Q: What does LDA give for CdTa2Mo (space group P4/mmm)?
A: The volume is 17.0 Å³ per atom.